First-principles data

gaseous Ni(allyl)2
functional: ωB97M-V//PBE0-D3(BJ)
ground-state spin multiplicity: 1

SiHCl3 on am-SiO2 with a surface OH concentration of 4.1×10¹⁴ cm⁻², molecular adsorbate, areal density 0.69 nm⁻²
functional: r2SCAN+rVV10
remark: one small patch, and a learned potential made the glass; the surface is metastable, as it has a lower form
shortest hydrogen bond donated by surface O-H groups, H···Cl distance: 2.56 angstrom
largest Si-Cl bond length change, adsorbed minus free molecule: 0.027 angstrom
largest Si-H bond length change, adsorbed minus free molecule: -0.004 angstrom

gas-phase reaction [GaHCl2]2 → 2 GaHCl2
functional: a collision-limit estimate on r2SCAN-D4//PBE0-D3(BJ)
remark: not checked against measurements
upper limit of log10 k∞ (k∞ in s⁻¹) at 200 °C: 7.1
upper limit of log10 k∞ (k∞ in s⁻¹) at 300 °C: 9.1
upper limit of log10 k∞ (k∞ in s⁻¹) at 400 °C: 10.4

bare C54-TiSi2(001) slab, reaction Hf(NMe2)4 → C8H23HfN4* + H* (by C-H scission; Hf(NMe2)4 = tetrakis(dimethylamido)hafnium) at a full inhibitor layer of pyridine (bound by pyridine → C5H4N* + H*; 3.8 per nm²), less one molecule per cell,, in-plane cell area 1.57 nm²
functional: r2SCAN+rVV10
remark: not checked against measurements; from a constrained structure, not a true saddle; its electronic state is in doubt; the slab has a lower form
ΔE‡ relative to the separated reactants: 0.85 eV
activation energy from the adsorbed state: 1.80 eV
increase in TS energy caused by the inhibitor, relative to the uninhibited surface, each at its best site: 3.31 eV

corundum (alumina), N_O-V_O, charge +2, spin 1/2, about C1 symmetry, nucleus: Al with 4 O at 1.80 to 1.92 Å and 1 N at 1.92 Å, 1.92 Å from the atom with the most spin
functional: r2SCAN on HSE06 geometries
²⁷Al quadrupolar coupling constant: 9.67 MHz
local spin population from Voronoi analysis: -0.007 electrons

wurtzite beryllium oxide, F_O-H_i, most favourable atomic arrangement for each defect charge
functional: DFT-r2SCAN
remark: not checked against measurements
(0/2−) transition level above the valence band: 7.78 eV
pressure coefficient of the (0/-2) charge transition level with respect to the valence band edge: 23 meV/GPa
pressure dependence of the (0/-2) level depth below EC, d(EC − ET)/dP: 26 meV/GPa

aqueous conversion of [Co(HPO4)(H2O)5]⁺ (octahedral, singlet, ligand bound by 1 phosphoryl O, protonated at phosphoryl O) to [Co(H2PO4)(OH)(H2O)4]⁺ (octahedral, quintet, ligand bound by 1 phosphoryl O, protonated at phosphoryl O ×2), balanced by liquid water; ligand, in any protonation state: phosphate
functional: PBE0-D3(BJ)/SMD//B3LYP-D4 with no outer waters
remark: not checked against measurements
standard Gibbs free energy change at 25 °C: -22.8 kJ mol⁻¹

a Si dangling bond (backed by two Si and one O) near the interface of HfO2/SiO2 on Si(001), 0.6 Å into the Si from interface 1, the upper (001) face of Si against SiO2, total charge 0, reaction: Si• + H2 → Si-H + H
functional: DFT-HSE06
remark: one path at one site in one model; the released atom ends up bonded, not free; this method missed its lab check
initial-state energy, EIS, with the lone neutral dangling bond and H2 in the gas phase as the energy zero: -0.20 eV
transition-state energy relative to the isolated neutral dangling bond and gas-phase H2: 1.02 eV
FS energy referenced to the separated reactants, neutral dangling bond and gas-phase H2: 0.29 eV
reaction energy from isolated reactants to isolated products: 1.01 eV